crystal, system, functional, remark, result
interstitial oxygen near the interface between amorphous Al2O3 and the underlying amorphous InGa3Zn2O8, "1.9 Å into the amorphous InGa3Zn2O8 from interface 1, bonded to 2 Ga + 1 Zn at charge +1, bonded to 1 Ga + 1 In + 1 Zn at charge -2", TASK, one site in one model; a metastable level in HSE06; the defect moves or rebonds away from this site; its depth differs with its charge; the same calculation in HSE06 missed its lab check, Fermi level above the amorphous InGa3Zn2O8 VBM at which charge states 0 and -1 have equal formation energy 1.53 eV
sapphire (Al2O3), "oxygen-site fluorine paired with aluminum-site gallium (FO–GaAl), charge 0, spin 1/2, about C1 symmetry, nucleus: O with 3 Al at 1.82 to 1.94 Å and 1 Ga at 2.21 Å, 2.21 Å from the atom with the most spin", hybrid DFT (HSE06), this charge is never the stable one, ¹⁷O A-tensor eigenvalue of smallest magnitude -48.6 MHz; ¹⁷O HFC principal value A_ii (second largest in magnitude) -48.7 MHz; largest-magnitude principal value of the ¹⁷O hyperfine tensor -73.1 MHz; core-polarisation term of the isotropic ¹⁷O HFCC 5.72 MHz
the gas-phase dissociative electron attachment e⁻ + Ni(allyl)2 → Ni(allyl)⁻ + allyl, -, CCSD(T)//ωB97X-D3(BJ), not checked against measurements; some of this molecule's thresholds have a large triples correction, thermodynamic threshold energy at 0 K 3.18 eV
O dangling bond (backed by one Hf) with F in place of the O near the interface of amorphous HfO2 on monolayer MoS2, 2.0 Å into the a-HfO2 from interface 1, HSE06+D3(BJ), one site in one model; shallow levels aren't counted, stable net charge for a Fermi energy anywhere between the band edges of the MoS2 monolayer 0.00 e
(2×1)-reconstructed Ge(100) surface with each dimer atom capped by a single H, "etch step (*Ge)GeBr3 → *GeBr + GeBr2(g) (GeBr2 leaving; once the site has reacted with 2 HBr), 1.28 nm² surface cell", HSE06-D3(BJ)//r²SCAN+rVV10 with a ωB97M-V cluster correction, r2SCAN+rVV10 missed its lab check on barriers; the products lie above the transition state; the saddle covers only part of the step, "E_act 0.72 eV; ΔE_overall (maximum of later-state minus earlier-state energy, incl. desorption) 1.08 eV"
gas-phase dissociative ionization e⁻ + Ge(NMe2)2 → Ge(NMe2)⁺ + NMe2 + 2 e⁻, -, CCSD(T)//ωB97X-D3(BJ), not checked against measurements, thermodynamic threshold energy at 0 K 9.41 eV
bare β-Ga2O3(010), "ordered monolayer of the carboxylic acid C13H26O2 (R-COOH → RCOO* + H*, R = dodecyl, H* on a surface anion), 2.91 molecules per nm², 2 per cell", rev-vdW-DF2, this kind of calculation missed its lab check, "SAM thickness (uncoated surface's top atom to molecules' top atom, H atoms excluded) 10.2 angstrom"
amorphous Ga-Zn oxide (Ga:Zn = 1:5), "O atom (bonded to 1 Ga and 3 Zn; 3.84 Å from the defect) at interstitial H (charge +1; as a hydroxyl; nearest metals Zn at 2.4 Å, Ga at 2.5 Å, Zn at 2.6 Å, Zn at 2.6 Å and Zn at 2.8 Å)", HSE06 on r²SCAN geometries, such values missed their lab check; a learned potential made the glass; includes a lasting rearrangement of the glass, ¹⁷O C_Q 4.12 MHz